Simulation summary

When SrLu2O4 (strontium lutetium oxide) [Pnma] (T/K = 600) is calculated with DFT-r2SCAN, the median free path (heat carriers) is 14 nm, the median speed (heat carriers) is 2.6 km/s and the median lifetime (heat carriers) is 5.1 ps.
We ran r²SCAN+rVV10 on Ti2TeSe6 [C2/m] (T/K = 300) and found that its median free path (heat carriers) is 64 nm, its median speed (heat carriers) is 2.5 km/s and its median lifetime (heat carriers) is 26 ps.
When RbUO3 [Pm-3m] (at 600 K) is calculated with r²SCAN+U, the median free path (heat carriers) is 6.2 nm, the median speed (heat carriers) is 2.7 km/s and the median lifetime (heat carriers) is 2.4 ps.
When the bismuth gallium selenide BiGa2Se4 [P4/nnc] (T/K = 300) is calculated with r²SCAN+rVV10, the median free path (heat carriers) is 57 nm, the median speed (heat carriers) is 1.6 km/s and the median lifetime (heat carriers) is 38 ps.
When Cu2Al2SeS3 [C2] (T/K = 300) is calculated with DFT-r2SCAN, the median free path (heat carriers) is 200 nm, the median speed (heat carriers) is 2.9 km/s and the median lifetime (heat carriers) is 64 ps.
We ran r²SCAN+rVV10 on GeSbP [Pm] (T/K = 300) and found that its median free path (heat carriers) is 91 nm, its median speed (heat carriers) is 2.0 km/s and its median lifetime (heat carriers) is 54 ps.
When the barium strontium telluride BaSr4Te5 [I4/mmm] (T/K = 300) is calculated with r²SCAN+rVV10, the median free path (heat carriers) is 29 nm, the median speed (heat carriers) is 1.7 km/s and the median lifetime (heat carriers) is 15 ps.
When the magnesium cadmium oxide Mg3CdO4 [Cmmm] (T/K = 600) is calculated with DFT-r2SCAN, the median free path (heat carriers) is 9.4 nm, the median speed (heat carriers) is 3.8 km/s and the median lifetime (heat carriers) is 2.7 ps.
We ran DFT-r2SCAN on the zirconium tin oxide ZrSnO4 [I-4m2] (T/K = 300) and found that its median free path (heat carriers) is 47 nm, its median speed (heat carriers) is 3.3 km/s and its median lifetime (heat carriers) is 13 ps.
We ran DFT-r2SCAN on A15 V3Ir (T/K = 300) and found that its median free path (heat carriers) is 65 nm, its median speed (heat carriers) is 2.7 km/s and its median lifetime (heat carriers) is 32 ps.
We ran r²SCAN+U on the magnesium vanadium oxide MgVO2 [Fd-3m] (T/K = 600) and found that its median free path (heat carriers) is 47 nm, its median speed (heat carriers) is 4.6 km/s and its median lifetime (heat carriers) is 12 ps.
We ran r²SCAN+rVV10 on the barium scandium gallium sulfide Ba2ScGaS5 [Cmc21] (T/K = 300) and found that its median free path (heat carriers) is 32 nm, its median speed (heat carriers) is 2.2 km/s and its median lifetime (heat carriers) is 13 ps.
When the lutetium scandium oxide Lu3ScO6 [R-3] (T/K = 300) is calculated with DFT-r2SCAN, the median free path (heat carriers) is 140 nm, the median speed (heat carriers) is 2.9 km/s and the median lifetime (heat carriers) is 43 ps.
When KCuO [I4/mmm] (at 300 K) is calculated with DFT-r2SCAN, the median free path (heat carriers) is 18 nm, the median speed (heat carriers) is 1.8 km/s and the median lifetime (heat carriers) is 8.0 ps.
When BaSe [Pm-3m] (at 300 K) is calculated with r²SCAN+rVV10, the median free path (heat carriers) is 6.4 nm, the median speed (heat carriers) is 2.5 km/s and the median lifetime (heat carriers) is 2.5 ps.
We ran r²SCAN+rVV10 on CsAgNpS3 [Cmcm] (at 300 K) and found that its median free path (heat carriers) is 21 nm, its median speed (heat carriers) is 1.6 km/s and its median lifetime (heat carriers) is 15 ps.